Computed values

compound; space group; functional; result
LaGeNbO6; P-31c; DFT-HSE06; bulk modulus B 155 GPa
TiMo6Cr; Cmmm; SevenNet-0 (machine-learned potential); volume per atom 15 Å³ per atom